Compound  Space group  Case  Method  Total magnetic moment per atom [μB/atom]
Pb3FeNb2O9  P-3m1  -  DFT (r2SCAN)  0.27
PbRuF$_6$  R$\bar{3}$  on the lattice of PbMnF6  BEEF-vdW  0.25